Calculated properties

## VMgO3 (P-1, No. 2), (10-1)-oriented surface, on: anion
r2SCAN+U results
adsorption energy of H on an anion: -0.41 eV

## CrVO4-type TiPO4 (Cmcm), (110) surface
r2SCAN+U results
adsorption energy of H on an anion: -0.43 eV